* Nb$_{2}$PtTi [No. 40]: DFT-r2SCAN volume per atom 16.8 Å^3/atom
* BaCu$_{3}$O$_{12}$Pd$_{4}$ [No. 204]: DFT-r2SCAN volume per atom 10.8 Å^3/atom
* Ra2Pt3O8 [C2/m]: DFT-r2SCAN volume per atom 16.0 Å^3/atom
* MnRhRuTa [No. 216]: DFT-r2SCAN volume per atom 14.9 Å^3/atom